DFT results

bare NiAl(110) versus amorphous SiO2 with 4.1 OH per nm², initial uptake of MoCl5 with no inhibitor, precursor at 10 Pa | transition-state theory on optB88-vdW//r²SCAN+rVV10 (no better than guessing on published processes) (remark: r2SCAN+rVV10 missed its lab check on sticking probabilities; first steps on ideal surfaces, not a film's selectivity; one patch of a glass that a learned potential made; the slab has a lower form; this approach missed its lab check on selectivity; uptake on NiAl(110) may be too high; uptake on SiO2 may be too low) | log10 of the uptake rate ratio, NiAl(110) versus SiO2, 250 °C: 0.0 | log10 of the uptake rate ratio, NiAl(110) versus SiO2, 400 °C: 0.4 | log10 of the uptake rate ratio, NiAl(110) versus SiO2, 550 °C: 1.0